Simulation summary

| crystal | case | functional | remark | initial-state energy (molecule next to the bond) referenced to the free gas and the bare glass [eV] |
|---|---|---|---|---|
| bridged organosilica glass (SiCOH) with 25% CH2 and 75% O bridges (simulated as Si32C16O48H32) | reaction Si-O + H2 → Si-H + H-O of one molecule with one Si-O bond, scissile bond of 1.62 Å chosen to give a low-energy product, attacked Si center 4-fold coordinated by O, departing O 2-fold by Si with a bond angle of 162° | rev-vdW-DF2 on r²SCAN+rVV10 geometries | not checked against measurements; the glass is a bond-switching model | -0.07 |
| H-free amorphous silicon oxycarbide with 9 at.% C (Si42C10O64 model) | reaction Si-O + HF → Si-F + H-O of one molecule with one Si-O bond, one 1.68 Å bond chosen for a low-energy final state, first coordination shell 3 O + 1 C around the attacked Si and 2 Si around the leaving O, whose bond angle is 125° | PBE0-D3(BJ) on r²SCAN+rVV10 geometries | not checked against measurements; the glass is a bond-switching model | -0.37 |
| a-SiN:H ([H] = 20 at.%, cell composition Si44N62H26) | reaction Si-H + H2O → Si-OH + H2 of one molecule with one Si-H bond, one typical 1.48 Å bond, first coordination shell of the target Si: 1 × H at 1.48 Å and 3 × N at 1.74, 1.75, 1.78 Å, leaving H 1-fold coordinated by Si | r²SCAN+rVV10 | not checked against measurements; the glass is a bond-switching model | -0.71 |
| amorphous SiBCN with 8% H (modelled as Si28B24N54C8H10) | reaction B-C + HF → B-F + H-C of one molecule with one B-C bond, at one 1.59 Å bond picked for a low transition state, with the attacked B bonded to 2 N and 1 C, and the leaving C to 3 B and 1 Si at angles of 99°, 116° and 126° to the bond | r²SCAN+rVV10 | not checked against measurements; the glass is a bond-switching model; this glass's gap and easiest reactions may be those of defects | -0.82 |
| porous methylated silica glass (SiCOH) containing two CH3 groups per three Si (modeled by Si27C18O45H54) | reaction Si-CH3 + H2 → Si-H + CH4 of one molecule with one Si-CH3 bond, a single typical 1.84 Å bond between the attacked Si (bound to 3 O, 1 C) and the leaving C (bound to 3 H, 1 Si, angles to the bond 111°, 111°, 111°) | PBE0-D3(BJ) on r²SCAN+rVV10 geometries | not checked against measurements; the glass is a bond-switching model | -0.10 |
| Si22C22O33H66 supercell representing low-k OSG (SiCOH) with one terminal methyl per Si | reaction Si-CH3 + H2O → Si-OH + CH4 of one molecule with one Si-CH3 bond, one site picked for a low-lying product, d(Si–C) = 1.83 Å, attacked Si bound to 3 O + 1 C, leaving C to 3 H + 1 Si, ∠Si–C–X = 108°, 111°, 113° | r²SCAN+rVV10 | not checked against measurements; the glass is a bond-switching model | -0.14 |
| As2Se3 glass | reaction As-Se + H2O → As-OH + H-Se of one molecule with one As-Se bond, at one 2.4 Å bond picked as typical, with the attacked As bonded to 3 Se, and the leaving Se to 1 Se and 1 As at an angle of 97° to the bond | PBE0-D3(BJ) on r²SCAN+rVV10 geometries | not checked against measurements; a learned potential made the glass | -0.51 |
| MgSiO3 glass | reaction Si-O + NH3 → Si-NH2 + H-O of one molecule with one Si-O bond, attack on Si bonded to 4 O, cleaving one typical 1.63 Å bond to O that bridges 2 Si at 125° | r²SCAN on r²SCAN+rVV10 geometries | not checked against measurements; a learned potential made the glass; other bonds change too; the search is unsure in glasses with a metal | -0.83 |
| silicon-rich a-SiN:H ([H] = 13 at.%, cell composition Si52N56H16) | reaction Si-H + HF → Si-F + H2 of one molecule with one Si-H bond, for a single site chosen for its low-energy transition state, bond length 1.47 Å, the Si under attack bound to 1 H and 3 N and the departing H to 1 Si | r²SCAN on r²SCAN+rVV10 geometries | not checked against measurements; the glass is a bond-switching model | 1.04 |
| AlN glass | reaction Al-N + NH3 → Al-NH2 + H-N of one molecule with one Al-N bond, for a single typical 1.9 Å bond, target Al 4-fold coordinated by N, leaving N 4-fold by Al at 112°, 116° and 121° to the bond | PBE0-D3(BJ) on r²SCAN+rVV10 geometries | not checked against measurements; a learned potential made the glass; other bonds change too; the search is unsure in glasses with a metal | 3.70 |
| hydrogenated amorphous silicon carbon nitride (SiCN:H) with 21 at.% H (model composition Si46N32C26H28) | reaction Si-N + HF → Si-F + H-N of one molecule with one Si-N bond, one bond picked for low TS energy, r = 1.81 Å, attacked Si coordination: 2 N + 2 C, leaving N coordination: 3 Si (95°, 130° to the bond) | PBE0-D3(BJ) on r²SCAN+rVV10 geometries | not checked against measurements; the glass is a bond-switching model; this glass's gap and easiest reactions may be those of defects | -0.23 |
| amorphous Nb2O5 | reaction Nb-O + H2O → Nb-OH + H-O of one molecule with one Nb-O bond, at one 1.91 Å bond picked as typical, with the attacked Nb bonded to 5 O, and the leaving O to 2 Nb at an angle of 151° to the bond | r²SCAN on r²SCAN+rVV10 geometries | not checked against measurements; a learned potential made the glass; other bonds change too; the search is unsure in glasses with a metal | -0.82 |
| amorphous MgAl2O4 | reaction Al-O + H2O → Al-OH + H-O of one molecule with one Al-O bond, at one 1.91 Å bond picked as typical, with the attacked Al bonded to 6 O, and the leaving O to 3 Al and 1 Mg at angles of 91°, 95° and 166° to the bond | r²SCAN+rVV10 | not checked against measurements; a learned potential made the glass; other bonds change too; the search is unsure in glasses with a metal | -0.63 |
| fluorosilicate glass (SiOF) with 7% F (modelled as Si36F8O68) | reaction Si-O + HCl → Si-Cl + H-O of one molecule with one Si-O bond, at one 1.63 Å bond picked for a low transition state, with the attacked Si bonded to 4 O, and the leaving O to 2 Si at an angle of 132° to the bond | r²SCAN on r²SCAN+rVV10 geometries | not checked against measurements; the glass is a bond-switching model | -0.23 |
| amorphous Ta2O5 | reaction Ta-O + H2O → Ta-OH + H-O of one molecule with one Ta-O bond, at one 2.07 Å bond picked as typical, with the attacked Ta bonded to 6 O, and the leaving O to 3 Ta at angles of 106° and 106° to the bond | r²SCAN+rVV10 | not checked against measurements; a learned potential made the glass; other bonds change too; the search is unsure in glasses with a metal | 0.10 |
| organosilicate glass (SiCOH) with CH3/Si = 1/3 (Si30C10O55H30 model) | reaction Si-O + H2O → Si-OH + H-O of one molecule with one Si-O bond, attack on Si bonded to 4 O, cleaving one typical 1.6 Å bond to O that bridges 2 Si at 145° | r²SCAN+rVV10 | not checked against measurements; the glass is a bond-switching model | -0.37 |
| hydrogenated amorphous silicon carbon nitride (SiCN:H) with 39 at.% H (model composition Si36N22C28H54) | reaction Si-H + H2O → Si-OH + H2 of one molecule with one Si-H bond, at a representative 1.5 Å Si–H bond, with the attacked Si coordinated by 1 H, 1 N and 2 C, and the leaving H by 1 Si | PBE0-D3(BJ) on r²SCAN+rVV10 geometries | not checked against measurements; the glass is a bond-switching model | -0.44 |
| Na2Si2O5 glass | reaction Na-O + H2O → Na-OH + H-O of one molecule with one Na-O bond, at one 2.2 Å bond picked for a low transition state and for a low product, with the attacked Na bonded to 3 O, and the leaving O to 1 Si and 2 Na at angles of 87° and 145° to the bond | r²SCAN on r²SCAN+rVV10 geometries | not checked against measurements; a learned potential made the glass; other bonds change too; the search is unsure in glasses with a metal | -1.09 |
| Si32P4O74 supercell representing PSG with Si/P = 8 | reaction Si-O + H2 → Si-H + H-O of one molecule with one Si-O bond, attack on Si bonded to 4 O, cleaving one typical 1.62 Å bond to O that bridges 2 Si at 148° | r²SCAN on r²SCAN+rVV10 geometries | not checked against measurements; the glass is a bond-switching model | 0.17 |
| hydrogenated a-Si containing 10 atomic percent hydrogen (represented by H12Si108) | reaction Si-H + H2 → Si-H + H2 of one molecule with one Si-H bond, at one representative 1.5 Å bond, attacked Si with bond lengths Si–H 1.50 Å and Si–Si 2.33, 2.35 and 2.48 Å, leaving H bonded to 1 Si | r²SCAN+rVV10 | not checked against measurements; a learned potential made the glass; some cells of the glass have a lower form | 0.13 |
| low-density amorphous form of SiO2 | reaction Si-O + HF → Si-F + H-O of one molecule with one Si-O bond, attack on Si bonded to 4 O, cleaving one typical 1.62 Å bond to O that bridges 2 Si at 125° | r²SCAN+rVV10 | not checked against measurements; the glass is a bond-switching model | -0.16 |
| hydrogenated amorphous silicon carbide (SiC:H) with 42% H (modelled as Si40C44H60) | reaction Si-Si + HF → Si-F + H-Si of one molecule with one Si-Si bond, at one 2.49 Å bond picked for a low product, with the attacked Si bonded to 1 H, 2 C and 1 Si, and the leaving Si to 3 C and 1 Si at angles of 98°, 107° and 135° to the bond | PBE0-D3(BJ) on r²SCAN+rVV10 geometries | not checked against measurements; the glass is a bond-switching model | -0.24 |
| TiO2 glass | reaction Ti-O + H2O → Ti-OH + H-O of one molecule with one Ti-O bond, one representative bond, d(Ti–O) = 1.92 Å, forming ∠Ti–O–Ti = 97° and 155°, attacked Ti bound to 6 O, leaving O to 3 Ti | rev-vdW-DF2 on r²SCAN+rVV10 geometries | not checked against measurements; a learned potential made the glass; other bonds change too; the search is unsure in glasses with a metal | 0.48 |
| Sc2O3 glass | reaction Sc-O + H2O → Sc-OH + H-O of one molecule with one Sc-O bond, at one 2.11 Å bond picked for a low transition state and for a low product, with the attacked Sc bonded to 6 O, and the leaving O to 4 Sc at angles of 101°, 104° and 113° to the bond | r²SCAN+rVV10 | not checked against measurements; a learned potential made the glass; the search is unsure in glasses with a metal | -0.75 |
| Y2Si2O7 glass | reaction Y-O + H2O → Y-OH + H-O of one molecule with one Y-O bond, at one representative 2.37 Å Y–O bond, attacked Y coordinated by 7 O, leaving O by 1 Si and 2 Y at 87° and 129° to that bond | rev-vdW-DF2 on r²SCAN+rVV10 geometries | not checked against measurements; a learned potential made the glass; other bonds change too; the search is unsure in glasses with a metal | 0.98 |
| ZrSiO4 glass | reaction Zr-O + H2O → Zr-OH + H-O of one molecule with one Zr-O bond, attack on the Zr of an ZrO5 unit at one 2.07 Å bond chosen for a low saddle point, leaving O shared by 3 Zr at 99° and 155° to that bond | r²SCAN+rVV10 | not checked against measurements; a learned potential made the glass; other bonds change too; the search is unsure in glasses with a metal | -1.40 |
| Si2N2O glass | reaction Si-O + HBr → Si-Br + H-O of one molecule with one Si-O bond, local geometry of one site picked for low-energy transition and final states: 1.63 Å bond from the attacked Si (3 O and 1 N ligands) to the leaving O (bound to 2 Si, 120° apart) | r²SCAN on r²SCAN+rVV10 geometries | not checked against measurements; a learned potential made the glass | 0.69 |
| borosilicate glass with four B to 15 Si (modelled as Si30B8O72) | reaction B-O + HF → B-F + H-O of one molecule with one B-O bond, at one 1.36 Å bond picked as typical, with the attacked B bonded to 3 O, and the leaving O to 1 B and 1 Si at an angle of 143° to the bond | r²SCAN+rVV10 | not checked against measurements; the glass is a bond-switching model | -0.43 |